We ran MACE-MPA-0 (machine-learned potential) on H3AlO3 (P212121) (-2% biaxial strain in the (001) plane) and found that its energy relative to the unstrained cell is 4.710 meV/atom and its mean in-plane stress, positive in tension is -5.723 GPa. When In2GaAl2P5 (Cm, no. 8) (+2.25% biaxial strain in (100), no Poisson relaxation) is calculated with GFN1-xTB (tight binding), the energy relative to the unstrained cell is 11.66 meV/atom and the mean in-plane stress, positive in tension is 3.380 GPa. When Sn5S4Se (Immm, no. 71) ((001)-plane biaxial strain: +2%) is calculated with PET-MAD-S 1.6 (machine-learned potential), the energy relative to the unstrained cell is 5.569 meV/atom and the mean in-plane stress, positive in tension is 1.744 GPa. We ran r2SCAN+D3(BJ) on NbMo3Se8 (Pmm2, no. 25) ((001)-plane biaxial strain: -1.5%) and found that its energy relative to the unstrained cell is 4.018 meV/atom and its mean in-plane stress, positive in tension is -1.981 GPa. When baddeleyite (zirconium(IV) oxide) (shear strain of +1.2% between the [010] and [001] directions) is calculated with rigid-ion Morse (force field), the energy relative to the unstrained cell is 0.799 meV/atom and the shear stress is 1.817 GPa. We ran DFT-LDA on ZrSnS4 (P3m1, no. 156) (shear strain of +1.5% between the [1-100] and [0001] directions) and found that its energy relative to the unstrained cell is 0.140 meV/atom and its shear stress is 0.139 GPa. We ran PET-OMat-S (machine-learned potential) on Si6C (R3m, no. 160) (uniaxially strained by -2.25% along [11-20]) and found that its energy relative to the unstrained cell is 4.136 meV/atom and its uniaxial stress, positive in tension is -3.318 GPa. When Ni4SiGe3 (Pm) (-1% uniaxial strain along [010]) is calculated with GGA-PBEsol (remark: doubtful), the energy relative to the unstrained cell is 0.278 meV/atom. We ran PET-MAD-S 1.6 (machine-learned potential) on Cd7Si (P4/mmm, no. 123) (uniaxially strained by -0.5% along [001]) and found that its energy relative to the unstrained cell is 0.084 meV/atom and its uniaxial stress, positive in tension is -0.265 GPa. We ran GGA-PBEsol on ceria (ceric oxide) (Fm-3m, no. 225) ((111)-plane biaxial strain: -1%) and found that its energy relative to the unstrained cell is 2.375 meV/atom and its mean in-plane stress, positive in tension is -2.700 GPa. When hafnium zirconate (HfZrO4) (P21, no. 4) ((001)-plane biaxial strain: +2.4%) is calculated with PET-OMAD-S (machine-learned potential), the energy relative to the unstrained cell is 16.89 meV/atom and the mean in-plane stress, positive in tension is 10.16 GPa. When Cu6SnMoS8 (Pm, no. 6) ((001)-plane biaxial strain: +0.5%) is calculated with GGA-PBEsol, the energy relative to the unstrained cell is 0.287 meV/atom and the mean in-plane stress, positive in tension is 0.602 GPa.